Ti in place of Hf at the (011) twin boundary in m-HfO₂, charge 0e, solute coverage 1/1.13 nm⁻²
functional: DD-PBE0
remark: not checked against measurements
solute segregation energy to the energetically preferred site from a substitutional site in bulk HfO₂ (negative if bound): -0.46 eV